Crystal; Symmetry; Case; Functional; Result; experiment
TlH3Br4(11-20) slab; R-3c, No. 167; -; r2SCAN+rVV10; surface energy 0.20 J/m2; -
GaGe3N5; Pna2_1, No. 33; -; DFT (r2SCAN); "density 5.35 g/cm³; cohesive energy 4.49 eV/atom"; -
γ-InSe; -; -; r2SCAN+rVV10; net magnetic moment 0.00 μB/atom; -
FeVO4-II; -; -; r2SCAN+U; density 3.96 g/cm³; FeVO4 (P-1): density 3.68 g/cm³
TaSi; P2/c, No. 13; -; DFT (r2SCAN); "density 11.34 g/cm³; energy above competing phases 97 meV/atom; cohesive energy 6.79 eV/atom; states at Fermi level 0.44 per eV per atom"; -
SrSc2TiS6; P-3m1, No. 164; -; DFT (r2SCAN); formation energy -1.90 eV/atom; -
ordered Hf0.5Zr1.5Re3Zn; P3m1, No. 156; -; DFT (r2SCAN); "density 13.89 g/cm³; energy above competing phases 16 meV/atom; cohesive energy 6.36 eV/atom; states at Fermi level 0.46 per eV per atom"; -
CoNi(100) slab; Pnma, No. 62; -; DFT-PBEsol; work function 4.98 eV; -
Ac6OsO12; R-3, No. 148; -; DFT (r2SCAN); "density 8.66 g/cm³; energy above competing phases 9 meV/atom; cohesive energy 6.45 eV/atom"; -
Be15SiB2C6; P-4m2; -; G0W0 from r2SCAN, before the exciton; theoretical band gap by G0W0, before the exciton 1.30 eV; -
TmSc3O6; Pnma, No. 62; -; DFT (r2SCAN); "density 5.58 g/cm³; energy above competing phases 84 meV/atom"; -
BiGa3O6; P2_1/c, No. 14; NM calculation; r2SCAN+rVV10; "density 7.64 g/cm³; cohesive energy 4.77 eV/atom"; -